With PBEsol, we obtain for the (11-20) surface plane of rhombohedral Si2CGe [R3m, rhombohedral] (5.3 Å film) a mean distance to the closest neighbouring atom of 1.997 Å, a separation of the film's two opposite outermost atomic planes of 4.526 Å and a minimum nearest-neighbour distance of 1.800 Å.
Calculations on the (1 1 0) surface plane of tetragonal Ti2AuCu [P4mm, tetragonal] (4.5 Å film) with PBEsol yield a mean distance to the closest neighbouring atom of 2.539 Å, a separation of the film's two opposite outermost atomic planes of 2.362 Å and a minimum nearest-neighbour distance of 2.467 Å.
With PBEsol, we obtain for the (0 1 0) surface plane of orthorhombic MoPt2 [Immm, orthorhombic] (5.9 Å film) a mean distance to the closest neighbouring atom of 2.711 Å, a separation of the film's two opposite outermost atomic planes of 3.816 Å and a minimum nearest-neighbour distance of 2.685 Å.
With LDA, we obtain for the (0 0 1) surface plane of orthorhombic barium carbonate (BaCO3) [Pnma, orthorhombic] (4.4 Å film) a mean distance to the closest neighbouring atom of 1.551 Å, a separation of the film's two opposite outermost atomic planes of 3.833 Å and a minimum nearest-neighbour distance of 1.288 Å.
Calculations on the (010) surface of Ga3AlS6 [Cm] (3.7 Å film) with PBE yield a mean distance to the closest neighbouring atom of 2.255 Å, a separation of the film's two opposite outermost atomic planes of 3.465 Å and a minimum nearest-neighbour distance of 2.228 Å.
With PBE+D3(BJ), we obtain for a 2D slab of orthorhombic Ti2N2FBr [Pmm2, orthorhombic] (1 layer) a mean distance to the closest neighbouring atom of 2.104 Å, a vertical height h between the lowest and highest atoms of 4.920 Å, a lattice parameter a of 3.184 Å and a b of 3.933 Å.
With PBEsol, we obtain for the (11-20) surface plane of wurtzite silver bromide (8.7 Å film) a mean distance to the closest neighbouring atom of 2.587 Å, a separation of the film's two opposite outermost atomic planes of 6.629 Å and a minimum nearest-neighbour distance of 2.557 Å.
Calculations on the (100) surface of ZrOSe [P4/nmm] (3.6 Å film) with r2SCAN yield a mean distance to the closest neighbouring atom of 2.327 Å, a separation of the film's two opposite outermost atomic planes of 3.100 Å and a minimum nearest-neighbour distance of 2.112 Å.
Calculations on the (11-20) surface plane of rhombohedral Ga5P4As [R3m, rhombohedral] (5.8 Å film) with PBEsol yield a mean distance to the closest neighbouring atom of 2.347 Å, a separation of the film's two opposite outermost atomic planes of 4.528 Å and a minimum nearest-neighbour distance of 2.319 Å.
Calculations on the (1 1 0) surface plane of zircon-type hafnium silicate (7.0 Å film) with PBE yield a mean distance to the closest neighbouring atom of 1.740 Å, a separation of the film's two opposite outermost atomic planes of 6.610 Å and a minimum nearest-neighbour distance of 1.645 Å.
With PBE, we obtain for the (0 0 1) surface plane of monoclinic Mo3Ge2Si4 [C2/m, monoclinic] (6.2 Å film) a mean distance to the closest neighbouring atom of 2.578 Å, a separation of the film's two opposite outermost atomic planes of 4.323 Å and a minimum nearest-neighbour distance of 2.517 Å.
With PBEsol, we obtain for the (1 1 0) surface plane of tetragonal magnesium fluoride (13.1 Å film) a mean distance to the closest neighbouring atom of 1.957 Å, a separation of the film's two opposite outermost atomic planes of 12.51 Å and a minimum nearest-neighbour distance of 1.901 Å.
Calculations on the (10-10) surface plane of hexagonal Pb2CGe [P6_3mc, hexagonal] (3.6 Å film) with PBE yield a mean distance to the closest neighbouring atom of 2.365 Å, a separation of the film's two opposite outermost atomic planes of 3.313 Å and a minimum nearest-neighbour distance of 2.184 Å.
Calculations on the (001) surface of MgGeO2 [Pnma] (10.1 Å film) with r2SCAN yield a mean distance to the closest neighbouring atom of 1.890 Å, a separation of the film's two opposite outermost atomic planes of 8.748 Å and a minimum nearest-neighbour distance of 1.823 Å.
Calculations on a 2D slab of 1T-tin diselenide (3 layers) with PBE+D3(BJ) yield a mean distance to the closest neighbouring atom of 2.731 Å, a vertical height h between the lowest and highest atoms of 15.23 Å and a mean spacing of neighbouring layers of 6.017 Å.
With PBE, we obtain for the (0001) surface plane of hexagonal TiGe [P6_3/mmc, hexagonal] (15.2 Å film) a mean distance to the closest neighbouring atom of 2.526 Å, a separation of the film's two opposite outermost atomic planes of 12.89 Å and a minimum nearest-neighbour distance of 2.482 Å.